Computed values

Q: What does vdW-DF-C09 give for Cu2MnHfS4 (space group No. 121)?
A: The max. atomic spin moment m_s is 4.274 μB.

Task: estimate the HSE12 result for Pb2Zn2S3Te (space group No. 38) (fixed Pb2Cd2S3Te cell).
Answer: calculated E_g^dir 2.212 eV

Task: estimate the PBEsol result for Fe14AlGe (space group No. 65).
Answer: atomic volume 11.1 Å³/atom

Q: What does HSE06 give for strontium carbide (SrC2) (space group No. 12)?
A: The calculated energy band gap is 3.73 eV.

Task: estimate the PBEsol+SOC result for Ta2VFe3 (space group No. 166) (parallel spin configuration).
Answer: average DOS within approximately ±0.2 eV of the Fermi level 1.299 states/eV per atom, max. atomic spin moment m_s 0.750 μB and largest orbital moment magnitude on any atom 0.068 μB

Task: estimate the r2SCAN+rVV10 result for C2H9N4O4Bi (space group No. 9).
Answer: heat of formation -0.64 eV atom⁻¹

Q: What does PBEsol give for UAsSe (space group P4/nmm)?
A: The single-crystal elastic constant C13 is 52.29 GPa, the single-crystal elastic constant C33 is 146.0 GPa, the single-crystal elastic constant C44 is 56.48 GPa, the max. atomic spin moment m_s is 2.118 μB, the Voigt-Reuss-Hill Poisson ratio ν_VRH is 0.277 and the isotropic aggregate V_P is 4.009 km/s.
As measured, it has an ordered moment of 1.5 μB (ZrSiS type, for U).

Task: estimate the LDA result for Na2ZrSeO6 (space group R-3).
Answer: calculated energy band gap 1.98 eV

Task: estimate the r2SCAN result for ZrIr2Si2 (space group No. 139).
Answer: min. optical phonon freq. at Γ (imag. as negative) 103.3 cm^-1

Q: What does vdW-DF2 give for AgNCO (space group R3m)?
A: The atomic volume is 16.3 Å³/atom.

Q: What does PBEsol give for CoTiVO4 (space group No. 8)?
A: The magnetic moment per atom is 0.08 μ_B/atom.

Task: estimate the PBEsol result for MnFe3PdPt5 (space group No. 25) (remark: not the ground state).
Answer: heat of formation -0.18 eV atom⁻¹

Q: What does PBEsol give for CoRu2 (space group No. 63)?
A: The atomic volume is 12.3 Å³/atom.

Task: estimate the PBEsol result for Ni5Ge (space group Cmmm).
Answer: cell length a 3.546 Å, length of lattice vector b 10.36 Å, c 3.506 Å, density 9.438 g/cm3 and mean nearest-neighbour (NN) spacing 2.455 Å

Q: What does r2SCAN give for Cs4HgP2 (space group R-3m)?
A: The calculated energy band gap is 1.03 eV.

Task: estimate the PBEsol result for MgZn5Se2Te4 (space group P3m1) (+0.75% uniaxial strain along [1-100]).
Answer: atomic volume 27.0 Å³/atom